Simulation summary

crystal, system, functional, remark, d_min(F–Al) [Å], length of the longest fluorine–aluminum bond [Å]
fluorinated α-Al2O3(1-102) surface with terminal and bridging F densities of 8.2 and 8.2 per nm², "surface F atom (bonded to 2 Al; 1.4 Å below the adsorbate-free surface's top heavy atom) beside reacted HfCl4 (split into Cl3Hf (on F) and Cl (on Al)), 0.82 nm⁻² coverage", r²SCAN+rVV10, "the surface is metastable, as it has a lower form; other products may be lower", 1.82, 1.85